DFT results

| crystal | space group | method | E_form [eV/atom] |
|---|---|---|---|
| Li₂Pd₂Bi | R3̄m | r2SCAN meta-GGA | -0.4 |